## bare Al(111), ordered monolayer of the phosphonic acid C8H19O3P (R-PO(OH)2 → RPO3* + H2, R = octyl), 3.63 molecules per nm², 1 per cell
optB88-vdW on rev-vdW-DF2 geometries results
remark: not checked against measurements; a thicker slab binds a little more weakly
SAM formation energy per molecule vs the unfunctionalized surface and gas-phase precursor (negative if exothermic): -4.23 eV

## transition state for the gas-phase protolysis reaction Al(CH3O)(CH3)Cl + CH3OH → Al(CH3O)2Cl + CH4, singlet-state reaction
ωB97X-D3(BJ) results
Al-C distance (breaking bond): 2.09 Å
MBO of the breaking Al–C bond: 0.71
H-O distance (breaking bond): 1.22 Å
MBO of the breaking H–O bond: 0.41
length of the forming Al–O bond: 1.82 Å
Mayer bond order between the bond-forming Al and O atoms: 0.72

## CH3-functionalized a-SiO2 with 4.1 Si-CH3 sites per nm², C atom (in a molecule with no bond to the surface; bonded to 3 H and C; 3.5 Å above the adsorbate-free surface's top heavy atom; one of 2 alike) of intact adsorbed (3-aminopropyl)triethoxysilane, adsorbed at a surface density of 0.69 × 10¹⁴ per cm²
PBEsol ΔSCF on r2SCAN+rVV10 geometries results
remark: not checked against measurements; one small patch, and a learned potential made the glass
core-level C 1s binding-energy shift (relative to C bonded to 3 H and C in gaseous APTES): -0.24 eV

## a-In-Zn-O (cation ratio In:Zn = 1:3), O atom (neighbours Zn at 1.94 Å (which has 4 O), Zn at 1.99 Å (4 O), Zn at 2.06 Å (4 O), Zn at 2.07 Å (4 O); 3.94 Å from the defect) at an O vacancy (charge 0; the missing O was bonded to 4 Zn; nearest metals Zn at 1.2 Å, Zn at 1.5 Å, Zn at 2.6 Å, Zn at 3.0 Å and Zn at 3.0 Å)
r2SCAN with half a core hole results
remark: such values missed their lab check; a learned potential made the glass; it may ionize in a larger cell; includes a lasting rearrangement of the glass
oxygen K-edge absorption threshold shift ΔE relative to the same atom in the absence of the defect: -0.18 eV
ΔE_centroid (O K-edge XAS, relative to the same atom without the defect): -0.25 eV

## H/Si(111) (1 ML, on-top sites), ordered monolayer of the alkene C8H7F9 (Si-H* + R-CH=CH2 → Si-CH2CH2R*, R = 1H,1H,2H,2H-perfluorohexyl), 2.61 molecules per square nanometre, with 1 in the computational cell
BEEF-vdW on rev-vdW-DF2 geometries results
remark: not checked against measurements
SAM formation energy per molecule vs the unfunctionalized surface and gas-phase precursor (negative if exothermic): -1.66 eV

## a shorted capacitor of tetragonal (P4mm) KNbO3 (001) between TiN(001) electrodes, 16 cation planes thick, ending in NbO2 below and KO above, rock-salt TiN strained to fit the film, started as one domain, polarized toward the top interface, polarity named as it started, at the interface that the polarization points away from
r2SCAN+rVV10 results
remark: not checked against measurements; the electrode is strained by up to 6.0%; the film split into two opposed domains, so its polarization and field are only means
areal density of O(film)–Ti(electrode) contacts: 12.7 per nm²
shortest O(film)–Ti(electrode) distance: 2.10 Å
average O–Ti contact length (O in the film, Ti in the electrode): 2.12 Å
areal density of Nb(film)–N(electrode) contacts: 6.3 per nm²
shortest Nb(film)–N(electrode) distance: 2.25 Å
average Nb–N contact length (Nb in the film, N in the electrode): 2.25 Å

## bare GaAs(110), surface Ga atom (bonded to 3 As, and to C of the adsorbate; 0.2 Å below the adsorbate-free surface's top heavy atom) beside intact adsorbed AlEt3, coverage 0.74 per nm²
PBEsol ΔSCF on r2SCAN+rVV10 geometries results
remark: its lab check passed, but had no case like this; partly dissociated, with a bond stretched by over 18%; its calibration, in a metal, may not carry over
E_B(Ga 2p3/2) (adsorbate-free surface E_vac = 0, calibrated to one experimental line): 1121.27 eV

## alpha-Al2O3, Cr_Al, q = +2, S = 1/2, approximately C1 symmetry
hybrid DFT (HSE06) results
total net spin on aluminum atoms: 0.02 electrons
total net spin on chromium atoms: 1.15 electrons
total net spin on oxygen atoms: -0.17 electrons